Computed values

LDA run on NaAgF4 (sodium silver fluoride) in Fmmm, magnesium-on-sodium substitution, on 1 of 4 sublattice sites (remark: doubtful: the moment doesn't fit the electron count, so bands are partly filled on this k-mesh) finished: total magnetic moment per cell = 0.776 μ_B, largest single-site spin moment (m_max) = 0.174 μ_B
r2SCAN+rVV10 run on Na3Mn2SbO6 in C2/m, neutral antimony-site vacancy, 48-atom simulation cell finished: total magnetic moment per cell = 1 μ_B, largest single-site spin moment (m_max) = 4.370 μ_B
r2SCAN+D3(BJ)-ATM run on MgO8Cl2 in P21/c, Se substituting for Cl, 1 in 8 (remark: doubtful: the cell isn't fully relaxed) finished: total magnetic moment per cell = 1 μ_B, largest single-site spin moment (m_max) = 0.642 μ_B
GGA-PBEsol run on manganese gallate in I-4, neutral oxygen-site vacancy, 35-atom simulation cell finished: total magnetic moment per cell = 25 μ_B, largest single-site spin moment (m_max) = 4.110 μ_B
r²SCAN run on MgV2O6 in C2/m, P substituting for O (5-fold site), 1 in 36 finished: total magnetic moment per cell = 1 μ_B, largest single-site spin moment (m_max) = 0.833 μ_B
GGA-PBEsol run on ZnGa2SnN4 in I-4, neutral Zn-on-Sn antisite, 40-atom cell (remark: doubtful: the moment doesn't fit the electron count, so bands are partly filled on this k-mesh) finished: total magnetic moment per cell = 0.981 μ_B, largest single-site spin moment (m_max) = 0.108 μ_B
r2SCAN+D3(BJ)-ATM run on rock-salt strontium sulfide in Fm-3m, neutral strontium-site vacancy, 32-atom simulation cell (remark: doubtful: the moment doesn't fit the electron count, so bands are partly filled on this k-mesh) finished: total magnetic moment per cell = 1.778 μ_B, largest single-site spin moment (m_max) = 0.210 μ_B
r²SCAN run on Rb2CuBr3 (rubidium copper bromide) in Pnma, sulfur-on-bromine substitution (site 1 of 3), on 1 of 24 sublattice sites finished: total magnetic moment per cell = 1 μ_B, largest single-site spin moment (m_max) = 0.318 μ_B
r²SCAN run on Na6OTe2 in P-3m1, neutral copper in an interstitial position, 27-atom simulation cell finished: total magnetic moment per cell = 0.926 μ_B, largest single-site spin moment (m_max) = 0.023 μ_B
r²SCAN run on Mg3MnN3 (magnesium manganese nitride) in Cmcm, neutral magnesium-site vacancy (5-fold site), 28-atom simulation cell finished: total magnetic moment per cell = 2 μ_B, largest single-site spin moment (m_max) = 1.808 μ_B
rMGGAC run on magnesium aluminate spinel, copper-on-aluminum substitution, on 1 of 16 sublattice sites finished: total magnetic moment per cell = 2 μ_B, largest single-site spin moment (m_max) = 1.063 μ_B
GGA-PBEsol run on H6AlO4I in C2/c, tellurium-on-iodine substitution, on 1 of 4 sublattice sites finished: total magnetic moment per cell = 1 μ_B, largest single-site spin moment (m_max) = 0.403 μ_B
r²SCAN run on lithium orthotantalate in I-43m, magnesium-on-lithium substitution, on 1 of 12 sublattice sites finished: total magnetic moment per cell = 1 μ_B, largest single-site spin moment (m_max) = 0.316 μ_B
r²SCAN run on strontium orthosilicate in Fddd, gallium-on-silicon substitution, on 1 of 6 sublattice sites finished: total magnetic moment per cell = 1 μ_B, largest single-site spin moment (m_max) = 0.135 μ_B
rev-vdW-DF2 run on RbK2LaBr6 in R3, Ba substituting for La, 1 in 4 finished: total magnetic moment per cell = 1.004 μ_B, largest single-site spin moment (m_max) = 0.152 μ_B
vdW-DF run on antifluorite Mg2Ge in Fm-3m, Mo substituting for Mg, 1 in 32 finished: total magnetic moment per cell = 0.000 μ_B, largest single-site spin moment (m_max) = 0.000 μ_B
GAM run on Fr2CdTe2 in Ibam, Cu substituting for Cd, 1 in 6 finished: total magnetic moment per cell = 1.001 μ_B, largest single-site spin moment (m_max) = 0.182 μ_B
MGGAC run on juangodoyite Na2CuC2O6 in P21/c, Ag substituting for Na, 1 in 8 finished: total magnetic moment per cell = 4.001 μ_B, largest single-site spin moment (m_max) = 0.693 μ_B
SCAN run on KNa2AcI6 in R3, neutral I interstitial, 30-atom cell finished: total magnetic moment per cell = 1 μ_B, largest single-site spin moment (m_max) = 0.321 μ_B
HLE16 run on β-magnesium molybdate in C2/m, silicon-on-oxygen substitution (site 2 of 5), on 1 of 32 sublattice sites finished: total magnetic moment per cell = 2 μ_B, largest single-site spin moment (m_max) = 0.963 μ_B
SCAN run on Li2O in P42/mnm, N substituting for O, 1 in 8 finished: total magnetic moment per cell = 1 μ_B, largest single-site spin moment (m_max) = 0.587 μ_B
r2SCAN+rVV10 run on ordered WS1.5Te0.5, vanadium-on-tungsten substitution (next to 5 S and 1 Te) in a sheet, on 1 of 12 sublattice sites finished: total magnetic moment per cell = 1 μ_B, largest single-site spin moment (m_max) = 0.625 μ_B
GGA-PBEsol run on bixbyite indium oxide in Ia-3, cobalt-on-indium substitution (site 1 of 2), on 1 of 16 sublattice sites finished: total magnetic moment per cell = 4 μ_B, largest single-site spin moment (m_max) = 2.934 μ_B
LDA run on chalcopyrite ZnSiP2 in I-42d, Co substituting for Zn, 1 in 8 finished: total magnetic moment per cell = 3 μ_B, largest single-site spin moment (m_max) = 1.741 μ_B